Bi3 Mn1 O7 [Pm] by r²SCAN+U and HSE06 (remark: signs depend on the cell's orientation) => e11 component of the piezoelectric stress tensor 1.56 C/m2, e12 component of the piezoelectric stress tensor 1.51 C/m2, e13 component of the piezoelectric stress tensor 0.69 C/m2, e15 component of the piezoelectric stress tensor 0.35 C/m2, e24 component of the piezoelectric stress tensor 0.47 C/m2, e26 component of the piezoelectric stress tensor 0.36 C/m2
Ga1 S1 [R3m], for T = 300 K by r²SCAN+rVV10 => median vg (heat carriers, highest-κ direction) 2.2 km/s, median τph (heat carriers, highest-κ direction) 40 ps